Simulation summary

CoRb$_{2}$Se$_{2}$(130) slab in Ibam / r2SCAN+rVV10 / γ$_{surf}$: 0.3 J m-2
Al$_{2}$Ba$_{2}$GeO$_{3}$ in R32 / DFT-r2SCAN / cell volume per atom: 20 Å3/atom
Fe4BSb2 in I4/mcm / a learned potential, on slabs that it relaxed and DFT didn't / ⟨γ⟩_Wulff (MLIP-relaxed slabs, not DFT-relaxed): 0.96 J m-2 / area fraction of the dominant facet family in the Wulff shape (MLIP-relaxed slabs, no DFT relaxation): 69 % / flatness of the Wulff construction from slabs optimized with a machine-learned interatomic potential and not with DFT: 1 / elongation of the Wulff construction from slabs optimized with a machine learning interatomic potential but not with DFT: 1.71 / equilibrium morphology sphericity (slabs optimised by ML potential, not by DFT): 0.84
YSc3C3 in P213 / r2SCAN+rVV10 / G: 52 GPa / E: 133 GPa
Al$_{2}$Au$_{6}$Cu(11$\bar{2}$1) slab in P$\bar{6}$2m, slab: large / DFT-r2SCAN / r2SCAN-calculated hydrogen adsorption energy ΔE_H: -0.06 eV
TcMo$_{2}$PaIn$_{17}$O$_{36}$ in P1 / DFT-r2SCAN / cell volume per atom: 12 Å3/atom
O3-CoO$_{2}$ / HSE06+D3 / computed band-gap energy: 2.2 eV
Ba39TcBi16O16 in Fmm2 / r2SCAN+rVV10 / bulk modulus B$_{0}$: 37 GPa
La$_{3}$Sb$_{3}$N(11$\bar{1}$) slab in C2/m / r2SCAN+rVV10 / γ$_{surf}$: 0.6 J m-2
InZnPdRu in F$\bar{4}$3m / r2SCAN+rVV10 / G: 71.1 GPa / E: 188 GPa
Al$_{3}$AuLa in I4mm / DFT-r2SCAN / G: 54 GPa / E: 135 GPa
Ca5In2O6 in R-3m / DFT-r2SCAN / magnetic moment: 0.0 μB per atom
Rb4La4Ta6ReSbO28 in P1, (001) surface / DFT-r2SCAN / γ$_{surf}$: 0.3 J m-2
Al$_{4}$Zn$_{9}$Sb$_{4}$Se$_{9}$ in I$\bar{4}$ / DFT-r2SCAN / bulk modulus B$_{0}$: 58 GPa
ZnAl3SnN5 in I-4 / DFT-r2SCAN / cell volume per atom: 12 Å3/atom
Nb$_{4}$CN$_{3}$ in P$\bar{6}$m2 / DFT-r2SCAN / cell volume per atom: 11 Å3/atom